DFT results

| formula | symmetry | system | functional | ionisation energy [eV] |
|---|---|---|---|---|
| (100) C6H12N2NiO6 surface | P21, no. 4 | terminated by H (out of CH2) over a half layer of H, OH (out of COH), C (out of COH), a half layer of H, CH (out of CH2), C, H and N, from the bulk band edges | hybrid DFT (HSE06) | 6.19 |